| Compound | Space group | System | Method | Result |
|---|---|---|---|---|
| PbAl2ZrO6 | I-42m, no. 121 | - | MACE-MPA-0 (machine-learned potential) | volume 10.8 Å³/atom |
| PbCd3Se2Te2 | Pm | -0.8% biaxial strain in the (010) plane | DFT (PBE) | longest distance from Te to its first shell of neighbours 3.129 Å; strain normal to the (010) plane 0.799 % |
| YZrPt4 | F-43m, no. 216 | P = 15 GPa | optB86b-vdW | theoretical band gap 0.00 eV |
| aluminum(III) oxide (Al2O3) | R3m, no. 160 | uniaxial strain ∥ [11-20]: +1.5% | DFT (PBE) | energy relative to the unstrained cell 1.429 meV/atom; uniaxial stress, positive in tension 3.420 GPa |
| platinum(IV) selenide (PtSe2) | - | nanosheet, uniaxially strained in-plane by +1%, normal to a shortest lattice vector, remaining dimensions unchanged | HSEsol | theoretical band gap 1.88 eV |
| HfZr2TiO8 | I-42m | -3% biaxial strain in the (110) plane | r2SCAN meta-GGA | energy relative to the unstrained cell 11.57 meV/atom; mean in-plane stress, positive in tension -6.684 GPa |
| TiGeSi | F222, no. 22 | (001) biaxial strain, ε = +1% | DFT (PBEsol) | longest distance from Si to its first shell of neighbours 2.842 Å; strain normal to the (001) plane -0.345 % |
| yttrium monobromide (YBr) | P-3m1, no. 164 | at the lattice parameters of YI | r2SCAN+D3(BJ) | lowest optical phonon at the zone centre (negative if imaginary) 26.39 cm⁻¹ |